{"formula": "SrFe2P4", "sg": "I4/mmm", "case": "neutral P_Fe, 28-site supercell", "xc": "DFT (r2SCAN)", "avg. 1NN radial relaxation around the defect (+ outward, − inward) [angstrom]": 0.186, "largest displacement of a host atom [angstrom]": 0.360}
{"formula": "Fe6Co", "case": "(11-20) surface slab, approximately 10 Å thick, {321} in cubic notation, with ruthenium replacing the outermost iron", "xc": "hybrid DFT (HSE06)", "computed electronic band gap [eV]": 0.00}